We ran PBEsol on TiNbRu4RhAl3 [Amm2] and found that its theoretical density is 8.691 g/cm3, its nearest-neighbor distance averaged over all atoms is 2.557 Å, its unit-cell parameter a is 3.071 Å, its b lattice parameter is 4.282 Å, its c is 21.18 Å and its average nearest-neighbor distance at the 14-coordinate Rh site is 2.817 Å.
We ran PBEsol on CuInO2 [P-6m2] and found that its theoretical density is 6.622 g/cm3, its nearest-neighbor distance averaged over all atoms is 2.156 Å, its unit-cell parameter a is 3.735 Å, its c is 4.366 Å and its average nearest-neighbor distance at the 5-coordinate In site is 2.167 Å.
When HfWC2 [Fd-3m] is calculated with PBE, the theoretical density is 14.13 g/cm3, the nearest-neighbor distance averaged over all atoms is 2.229 Å and the unit-cell parameter a is 8.989 Å.
When TaBGe2 [R3m] is calculated with PBE, the theoretical density is 8.594 g/cm3, the nearest-neighbor distance averaged over all atoms is 2.205 Å, the unit-cell parameter a is 3.075 Å, the c is 23.86 Å and the average nearest-neighbor distance at the 4-coordinate Ta site is 2.739 Å.
When spinel CoNi2S4 (biaxially strained by +2.4% in the (001) plane) is calculated with PBEsol, the theoretical density is 4.987 g/cm3, the nearest-neighbor distance averaged over all atoms is 2.159 Å, the d_min(Co–first shell) is 2.124 Å, the longest Co–X distance (X = first-shell neighbor) is 2.124 Å and the strain along the (001) plane normal is -1.928 %.
We ran rev-vdW-DF2 on Mo3SnSe8 [Pmm2] and found that its theoretical density is 6.538 g/cm3, its nearest-neighbor distance averaged over all atoms is 2.567 Å, its unit-cell parameter a is 3.367 Å, its b lattice parameter is 12.78 Å, its c is 6.127 Å and its average nearest-neighbor distance at the 3-coordinate Se site is 2.604 Å.
As measured, PbO (phase not stated) has a density of 9.5 g/cm³ (given as specific gravity). When PbO (lead(II) oxide) [P42/mmc] is calculated with PBEsol, the theoretical density is 9.392 g/cm3, the nearest-neighbor distance averaged over all atoms is 2.387 Å, the unit-cell parameter a is 3.468 Å, the c is 6.562 Å and the average nearest-neighbor distance at the 4-coordinate Pb site is 2.387 Å.
When ordered In1.5Al0.5O3 [Cm] is calculated with PBE, the theoretical density is 5.814 g/cm3, the nearest-neighbor distance averaged over all atoms is 1.973 Å, the unit-cell parameter a is 13.24 Å, the b lattice parameter is 3.313 Å, the c is 6.161 Å and the lattice parameter β (conventional cell) is 99.05 °.
We ran PBEsol on ordered Ga0.25Al0.75S [I-42m] and found that its theoretical density is 2.946 g/cm3, its nearest-neighbor distance averaged over all atoms is 2.428 Å, its unit-cell parameter a is 7.364 Å, its c is 5.798 Å and its average nearest-neighbor distance at the 2-coordinate S site is 2.279 Å.
When LiBPbO4 [I-4] is calculated with PBE, the theoretical density is 5.636 g/cm3, the nearest-neighbor distance averaged over all atoms is 1.646 Å, the unit-cell parameter a is 4.876 Å, the c is 7.163 Å and the average nearest-neighbor distance at the 4-coordinate Pb site is 2.121 Å.
When WNi2 [I4/mmm] is calculated with PBE, the theoretical density is 13.32 g/cm3, the nearest-neighbor distance averaged over all atoms is 2.530 Å, the unit-cell parameter a is 3.096 Å, the c is 7.838 Å and the average nearest-neighbor distance at the 10-coordinate W site is 2.570 Å.
When Pb2SiGeO8 [Pm] is calculated with PBE, the theoretical density is 7.641 g/cm3, the nearest-neighbor distance averaged over all atoms is 1.944 Å, the unit-cell parameter a is 4.618 Å, the b lattice parameter is 3.112 Å, the c is 9.725 Å and the lattice parameter β (conventional cell) is 90.52 °.
When Y3V3Tl2C2 [P-4m2] is calculated with PBE (remark: doubtful), the theoretical density is 7.504 g/cm3, the nearest-neighbor distance averaged over all atoms is 2.393 Å, the unit-cell parameter a is 4.606 Å, the c is 8.891 Å and the average nearest-neighbor distance at the 2-coordinate Y site is 2.351 Å.
As measured, CoFe (Pm-3m) has a density of 8.23 g/cm³ (wairauite, calculated from X-ray cell) and a = 2.85 Å (B2, 298 K). When CoFe [Pm-3m] is calculated with PBEsol, the theoretical density is 8.709 g/cm3, the nearest-neighbor distance averaged over all atoms is 2.422 Å, the unit-cell parameter a is 2.797 Å and the smallest separation between any cobalt atom and another atom is 2.422 Å.
We ran PBE on Mn3Ni3Ge2 [R-3m] and found that its theoretical density is 8.520 g/cm3, its nearest-neighbor distance averaged over all atoms is 2.458 Å, its unit-cell parameter a is 4.057 Å, its c is 19.94 Å and its average nearest-neighbor distance at the 8-coordinate Ni site is 2.487 Å.
We ran PBEsol on Si5C3 [P-43m] and found that its theoretical density is 2.935 g/cm3, its nearest-neighbor distance averaged over all atoms is 1.986 Å, its unit-cell parameter a is 4.639 Å and its average nearest-neighbor distance at the 4-coordinate Si site is 2.047 Å.